{"compound": "aqueous [MoOF3(OH)(H2O)]", "system": "octahedral, singlet", "method": "B3LYP-D4/C-PCM with 12 explicit outer waters", "remark": "a species often fell apart among outer waters", "mean bond length from Mo to F [Å]": 1.904, "mean bond length from Mo to oxo [Å]": 1.674, "mean bond length from Mo to hydroxide [Å]": 1.825, "mean bond length from Mo to water [Å]": 2.314, "number of hydrogen bonds donated to the outer waters": 3, "number of hydrogen bonds accepted from the outer waters": 2}
{"compound": "aqueous [MoF5(H2O)]", "system": "octahedral, doublet", "method": "B3LYP-D4/C-PCM with 12 explicit outer waters", "mean bond length from Mo to F [Å]": 1.893, "mean bond length from Mo to water [Å]": 1.970, "number of hydrogen bonds donated to the outer waters": 2, "number of hydrogen bonds accepted from the outer waters": 1}
{"compound": "aqueous [MoO3F(OH)(H2O)]²⁻", "system": "octahedral, singlet", "method": "B3LYP-D4/C-PCM with 12 explicit outer waters", "mean bond length from Mo to F [Å]": 2.220, "mean bond length from Mo to oxo [Å]": 1.749, "mean bond length from Mo to hydroxide [Å]": 2.058, "mean bond length from Mo to water [Å]": 2.522, "number of hydrogen bonds donated to the outer waters": 3, "number of hydrogen bonds accepted from the outer waters": 11}
{"compound": "aqueous species MoO2F3(H2O)⁻", "system": "octahedral, singlet", "method": "B3LYP-D4/C-PCM with 12 explicit outer waters", "mean bond length from Mo to F [Å]": 1.983, "mean bond length from Mo to oxo [Å]": 1.704, "mean bond length from Mo to water [Å]": 2.247, "number of hydrogen bonds donated to the outer waters": 2, "number of hydrogen bonds accepted from the outer waters": 5}